Simulation summary

compound  symmetry  functional  remark  mixing energy relative to NiAg2Cu2Al5 and NiRu2Cu2Al5 in the Cm structure [meV/atom]
NiAgRuCu2Al5  Cm  r²SCAN  doubtful: the cell and its end members may not have kept one structure  -9.984